DFT results

orthorhombic MnSnSb2O8 (Cmmm, orthorhombic), neutral Mn antisite on the Sb site (Mn_Sb), 24-site supercell by r2SCAN (remark: not the ground state) → mean outward shift of the defect site's first shell of neighbours 0.006 Å, largest shift of a host atom 0.123 Å
monoclinic Au4In2Sb (P21/m, monoclinic), neutral Au vacancy (V_Au) (8-fold site), 28-site supercell by r2SCAN → mean outward shift of the defect site's first shell of neighbours -0.013 Å, largest shift of a host atom 0.285 Å
Y4Zn3In (R-3m), neutral Zn vacancy (8-fold site), 32-atom cell by r2SCAN → mean outward shift of the defect site's first shell of neighbours -0.025 Å, largest shift of a host atom 0.073 Å
orthorhombic HfTiGe2O8 (Imm2, orthorhombic), neutral O vacancy (V_O) (site 2 of 4), 24-site supercell by r2SCAN → mean outward shift of the defect site's first shell of neighbours 0.032 Å, largest shift of a host atom 0.532 Å
cubic Ta3In (Pm-3n, cubic), neutral In antisite on the Ta site (In_Ta), 32-site supercell by r2SCAN → mean outward shift of the defect site's first shell of neighbours 0.061 Å, largest shift of a host atom 0.108 Å
orthorhombic TaW5Mo6 (Immm, orthorhombic), neutral W vacancy (V_W) (site 1 of 3), 24-site supercell by r2SCAN → mean outward shift of the defect site's first shell of neighbours -0.013 Å, largest shift of a host atom 0.020 Å
monoclinic Y2ZnMnO6 (C2/m, monoclinic), neutral Zn vacancy (V_Zn), 40-site supercell by r2SCAN → mean outward shift of the defect site's first shell of neighbours 0.071 Å, largest shift of a host atom 0.175 Å
Ba6PtS5 (C2/m), neutral S vacancy (site 3 of 3), 36-atom cell by r2SCAN → mean outward shift of the defect site's first shell of neighbours 0.049 Å, largest shift of a host atom 0.059 Å